According to r2SCAN, PrB2O4Cl (space group P-1, no. 2) (at 600 K) has a median speed (heat carriers along the best direction) of 4.3 km/s and a median lifetime (heat carriers along the best direction) of 0.41 ps.

At the r2SCAN level, HgCdO2 (space group C2/m) (at 600 K) shows a median speed (heat carriers along the worst direction) of 1.3 km/s and a median lifetime (heat carriers along the worst direction) of 11 ps.

At the r2SCAN+U level, vanadium(IV) carbonate (V(CO3)2) (space group P2_1/c, no. 14) (at 300 K) shows a median speed (heat carriers along the worst direction) of 1.7 km/s and a median lifetime (heat carriers along the worst direction) of 4.1 ps.

According to r2SCAN+rVV10, HoSI (space group Pmmn) (at 600 K) has a median speed (heat carriers along the best direction) of 1.3 km/s and a median lifetime (heat carriers along the best direction) of 4.0 ps.

According to r2SCAN+U, iron(III) arsenate (FeAsO4) (space group P-1, no. 2) (at 600 K) has a median speed (heat carriers along the worst direction) of 1.7 km/s and a median lifetime (heat carriers along the worst direction) of 5.6 ps.

At the r2SCAN+rVV10 level, Cs2Ni3Se4 (space group Fmmm, no. 69) (at 300 K) shows a median speed (heat carriers along the worst direction) of 1.1 km/s and a median lifetime (heat carriers along the worst direction) of 26 ps.

According to r2SCAN, BaGeN2 (space group Cmce, no. 64) (at 300 K) has a median speed (heat carriers along the worst direction) of 1.8 km/s and a median lifetime (heat carriers along the worst direction) of 8.8 ps.

According to r2SCAN+U, LiVO2 (space group C2/m, no. 12) (at 300 K) has a median speed (heat carriers along the best direction) of 3.3 km/s and a median lifetime (heat carriers along the best direction) of 2.4 ps.

According to r2SCAN+rVV10, molybdenum(IV) telluride (MoTe2) (space group P-6m2, no. 187) (at 300 K) has a median speed (heat carriers along the worst direction) of 1.2 km/s and a median lifetime (heat carriers along the worst direction) of 110 ps.

At the r2SCAN level, MnCr2Se3S (space group Cm) (at 300 K) shows a median speed (heat carriers along the best direction) of 1.8 km/s and a median lifetime (heat carriers along the best direction) of 7.8 ps.

According to r2SCAN, PbSb2O6 (space group P-31m) (at 600 K) has a median speed (heat carriers along the best direction) of 1.8 km/s and a median lifetime (heat carriers along the best direction) of 1.5 ps.

At the r2SCAN level, SrWN3 (space group P1) (at 300 K) shows a median speed (heat carriers along the best direction) of 1.9 km/s and a median lifetime (heat carriers along the best direction) of 9.5 ps.

At the r2SCAN level, vanadium tetraphosphide (VP4) (space group C2/c, no. 15) (at 600 K) shows a median speed (heat carriers along the best direction) of 3.3 km/s and a median lifetime (heat carriers along the best direction) of 7.0 ps.

At the r2SCAN level, Mg7Si8O22(O2) (space group C2/m) (at 600 K) shows a median speed (heat carriers along the worst direction) of 1.7 km/s and a median lifetime (heat carriers along the worst direction) of 1.1 ps.

At the r2SCAN+rVV10 level, Se2F (space group P1, no. 1) (at 300 K) shows a median speed (heat carriers along the best direction) of 1.3 km/s and a median lifetime (heat carriers along the best direction) of 2.6 ps.

At the r2SCAN level, Ga4TiO8 (space group C2/m, no. 12) (at 600 K) shows a median speed (heat carriers along the best direction) of 3.0 km/s and a median lifetime (heat carriers along the best direction) of 2.3 ps.

According to r2SCAN+U, MnP2O6 (space group C2/c) (at 300 K) has a median speed (heat carriers along the worst direction) of 2.0 km/s and a median lifetime (heat carriers along the worst direction) of 7.3 ps.

At the r2SCAN+rVV10 level, CuPt2F12 (space group P-1, no. 2) (at 300 K) shows a median speed (heat carriers along the best direction) of 1.6 km/s and a median lifetime (heat carriers along the best direction) of 9.5 ps.

At the r2SCAN level, NaLuS2 (space group R-3m) (at 600 K) shows a median speed (heat carriers along the worst direction) of 1.8 km/s and a median lifetime (heat carriers along the worst direction) of 15 ps.

At the r2SCAN level, BaSiTeO6 (space group P-31c, no. 163) (at 300 K) shows a median speed (heat carriers along the best direction) of 2.2 km/s and a median lifetime (heat carriers along the best direction) of 11 ps.

At the r2SCAN level, Ba3Sc2H2O5 (space group I4/mmm) (at 300 K) shows a median speed (heat carriers along the worst direction) of 2.2 km/s and a median lifetime (heat carriers along the worst direction) of 96 ps.

At the r2SCAN level, BaNdCuO2(BO3) (space group P4bm, no. 100) (at 300 K) shows a median speed (heat carriers along the best direction) of 2.1 km/s and a median lifetime (heat carriers along the best direction) of 5.3 ps.

According to r2SCAN+rVV10, Ba2Bi2O2Se3 (space group C2/m) (at 600 K) has a median speed (heat carriers along the best direction) of 1.3 km/s and a median lifetime (heat carriers along the best direction) of 2.4 ps.

According to r2SCAN+rVV10, ZrSe2 (space group R-3m) (at 600 K) has a median speed (heat carriers along the worst direction) of 2.0 km/s and a median lifetime (heat carriers along the worst direction) of 28 ps.